Computed values

## the aqueous cleavage of the Si-Ge bond of Si(OH)-Ge at a corner of a ten-atom cage cut from silicon and capped with H, as on a (111) face, with Si elsewhere (a cluster model of SiGe) by HF2⁻, 3 further explicit waters, etchant at 1 mol/L, associative path
ωB97M-V/SMD//B3LYP-D4 results
remark: this method missed its lab check; no saddle was found, so a constrained structure stands in for it
electronic energy change from the isolated reactants to transition state 2 (Si-Ge bond dissociation): -10.0 kJ mol⁻¹

## gaseous SeMe(tBu), name: (tert-butyl)(methyl)selenium
ωB97M-V//ωB97X-D3(BJ) results
cation relaxation energy (E_relaxed − E_neutral geometry): -0.07 eV

## a-Ga-Zn-O (cation ratio Ga:Zn = 2:1), O atom (bonded to 2 Ga and 1 Zn; 3.07 Å from the defect) (the lower in coupling of 2 such) at an O vacancy (charge +2; the missing O was bonded to 2 Ga and 1 Zn; nearest metals Ga at 2.3 Å, Zn at 2.3 Å, Ga at 2.4 Å, Ga at 3.1 Å and Ga at 3.4 Å)
HSE06 on r2SCAN geometries results
remark: such values missed their lab check; a learned potential made the glass
¹⁷O NMR quadrupolar coupling parameter C_Q: 4.49 MHz

## monoclinic HfO2 in P21/c, W on Hf's site next to Y on Hf's site, charge -1, spin 1, about C1 symmetry, nucleus: Hf with 7 O at 2.04 to 2.23 Å, 3.4 Å from the atom with the most spin
DD-PBE0 on HSE06 geometries results
remark: hardly checked against measurements for such a metal; the isotropic part lacks core polarization
¹⁷⁷Hf isotropic hyperfine parameter a_iso: 5.29 MHz
¹⁷⁷Hf anisotropic hyperfine parameter b (A∥ = a + 2b): 0.18 MHz

## SF6 adsorbed on GaN(0001), with OH on three in four of the top Ga atoms and H2O on the rest, coverage 0.95 per nm², intact
HSE06-D3//r2SCAN+rVV10 results
remark: not checked against measurements; the slab has an unscreened polarization field; the surface is metastable, as it has a lower form
E_slab+ads − E_slab − E_ads,free: -0.19 eV

## CH3CH(CH3)OH(ads) → CH3CH(CH3)O(ads) + H(ads) on Mo(110) at a (CH3)3CN precoverage of 2.9 nm⁻², 1.75 nm² cell
r2SCAN+rVV10//rev-vdW-DF2 results
remark: the same calculation in rev-vdW-DF2 missed its lab check on clean surfaces' barriers
activation energy from the adsorbed reactant: 0.16 eV

## monoclinic zirconium dioxide in P21/c, #14, Ta_Zr-N_O associate, charge -1, spin 1/2, on the O site with 4 Zr at a mean 2.21 Å, about C1 symmetry, nucleus: Zr with 7 O at 2.05 to 2.29 Å, 3.48 Å from the atom with the most spin
r2SCAN on HSE06 geometries results
remark: hardly checked against measurements for such a metal; the isotropic part is numerically unsure by about 3 MHz; the isotropic part lacks core polarization; in a test radical the isotropic part was over 25% off the all-electron value
isotropic hyperfine parameter a for zirconium-91: -7.36 MHz

## cubic rhodium metal in Fm-3m, #225, tungsten atoms randomly occupying rhodium lattice sites, 2.9 per 100 lattice sites
LDA on PBEsol geometries results
Fermi-level DOS per atom: 1.2 states/(eV atom)

## a-In-Zn-O (cation ratio In:Zn = 1:2), In atom (bonded to 5 O and 1 H; to 5 O without the defect; 2.17 Å from the defect) at interstitial H (charge -1; as H on metal; nearest metals Zn at 1.6 Å, Zn at 1.9 Å, In at 2.2 Å, Zn at 3.0 Å and In at 3.4 Å)
LAK on r2SCAN geometries results
remark: such values missed their lab check, which had only other elements; a learned potential made the glass; usually not the lowest form at this charge
¹¹⁵In quadrupole coupling C_Q (eQV_zz/h): 141 MHz

## alpha-quartz germania in P3121, #152, H_i-Al_Ge associate, charge +1, spin 1/2, about C1 symmetry, nucleus: Ge with 4 O at 1.72 to 1.83 Å, 1.83 Å from the atom with the most spin
HSE results
remark: HSE06, which gave the structure, may spread the hole too far; the isotropic part lacks core polarization
⁷³Ge Fermi contact hyperfine interaction: 12.1 MHz
anisotropic ⁷³Ge hyperfine coupling constant b (A∥ = a + 2b): 0.35 MHz

## uncovered Ir(111) surface, reaction F* + SiMe3* → SiMe3F (ligand's removal by a reducing agent's fragment; following SiMe3F → SiMe3* + F*; the grafted Si is bonded to one Ir of the surface), 1.02 nm² cell
RPBE//r2SCAN+rVV10 results
remark: not checked against measurements; other bonds change too
reverse barrier from the adsorbed products: 0.99 eV

## polar Pca2_1 Hf0.5Zr0.5O2(001) slab between the Ti faces of two TiN(111) electrodes shorted together, 8 cation planes thick, ordered alloy, rock-salt TiN strained to fit the film, abrupt single-domain model, polarization counted from cubic fluorite, polarized from bottom to top, with one added O atom in the top electrode, one per 79 Å², neutral cell
LDA on r2SCAN+rVV10 geometries results
remark: not checked against measurements; an electrode reconstructed; the defect may be spread over several sites; the film became distorted at an interface
formation energy of the added O, relative to O2 at 0 K, uncorrected: -5.22 eV